Simulation summary

Within PBEsol on HSE06 geometries, a regular Si-Si bond with added F (charge +1; 0.2 Å into the amorphous SiO2 from the interface; nearest its centre are F at 0.1 Å, Si at 1.7 Å and Si at 1.7 Å) in a stack of SiO2/Si(001) (remark: atoms' shifts narrowly missed their lab check; one small model of the interface) is found to have an initial-state Si 2p core-level shift (CLS) in binding energy due to the defect for a single atom at 1.7 Å from its centre (lower in value of 2 inequivalent sites there) of 1.63 eV, an initial-state Si 2p core-electron binding energy shift (ΔCEBE) induced by the defect on one atom lying 1.7 Å from its centre, the higher in value of 2 classes at that radius of 1.82 eV, a defect-induced initial-state O 1s core-level shift for one atom 2.4 Å from the defect center of 1.00 eV, a defect-induced initial-state O 1s core-level shift for one atom 2.5 Å from the defect center of 1.01 eV, an initial-state O 1s core-level shift (CLS) in binding energy due to the defect for a single atom at 2.6 Å from its centre (lower in value of 2 inequivalent sites there) of 0.70 eV and an initial-state O 1s core-electron binding energy shift (ΔCEBE) induced by the defect on one atom lying 2.6 Å from its centre, the higher in value of 2 classes at that radius of 0.93 eV.
An O vacancy with added F (charge 0; spin moment 1 μB; 2.1 Å into the amorphous Si4O5N2 from the interface; nearest its centre are Si at 0.5 Å, O at 1.4 Å and O at 1.5 Å) in a stack of Si4O5N2/Si(001) was studied in PBEsol on HSE06 geometries (remark: atoms' shifts narrowly missed their lab check; one small model of the interface), where its defect-induced initial-state Si 2p core-level shift for one atom 3.2 Å from the defect center equals -0.03 eV, its defect-induced initial-state Si 2p core-level shift for one atom 3.5 Å from the defect center equals -0.56 eV, its defect-induced initial-state O 1s core-level shift for one atom 3.7 Å from the defect center equals 0.07 eV, its defect-induced initial-state O 1s core-level shift for one atom 3.8 Å from the defect center equals -0.02 eV, its defect-induced initial-state O 1s core-level shift for one atom 3.9 Å from the defect center equals -0.03 eV and its defect-induced initial-state N 1s core-level shift for one atom 4.2 Å from the defect center equals 0.08 eV.
A C vacancy (charge -2; 5.6 Å into the 4H-SiC from the interface; nearest its centre are Si at 1.2 Å, Si at 1.8 Å and Si at 1.8 Å) in a stack of SiO2 on 4H-SiC(1-100) was studied in PBEsol on HSE06 geometries (remark: atoms' shifts narrowly missed their lab check; one small model of the interface), where its defect-induced initial-state Si 2p core-level shift for one atom 1.2 Å from the defect center equals -0.95 eV, its mean initial-state Si 2p core-level shift (CLS) in binding energy due to the defect for 2 atoms at 1.8 Å from its centre equals -1.33 eV, its defect-induced initial-state Si 2p core-level shift for one atom 1.9 Å from the defect center equals -1.38 eV, its defect-induced C 1s BE shift without final-state effects (mean of 2 atoms 2.9 Å from the defect center, lower signed value of the 2 site types there) equals -1.03 eV, its initial-state C 1s core-electron binding energy shift (ΔCEBE) induced by the defect on one atom lying 2.9 Å from its centre, the higher in value of 2 classes at that radius equals -0.46 eV and its initial-state C 1s core-level shift (CLS) in binding energy due to the defect for a single atom at 3.0 Å from its centre (lower in value of 2 inequivalent sites there) equals -1.13 eV.
Within PBEsol on HSE06 geometries, a Si dangling bond (backed by two Si and one O) with added OH (charge 0; 0.7 Å into the amorphous SiO2 from the Si/SiO2 interface at the channel's lower face; nearest its centre are O at 0.5 Å, H at 1.0 Å and Si at 1.3 Å) in a stack of Si(001) channel with La-doped HfO2/SiO2 as gate dielectric (remark: atoms' shifts narrowly missed their lab check; one small model of the interface) is found to have a defect-induced initial-state Si 2p core-level shift for one atom 1.3 Å from the defect center of 0.30 eV, a defect-induced initial-state O 1s core-level shift for one atom 2.3 Å from the defect center of -0.02 eV, a defect-induced initial-state Si 2p core-level shift for one atom 3.0 Å from the defect center of -0.06 eV, a defect-induced initial-state Si 2p core-level shift for one atom 3.2 Å from the defect center of -0.06 eV, a defect-induced initial-state O 1s core-level shift for one atom 3.4 Å from the defect center of 0.13 eV and a defect-induced initial-state O 1s core-level shift for one atom 3.6 Å from the defect center of -0.04 eV.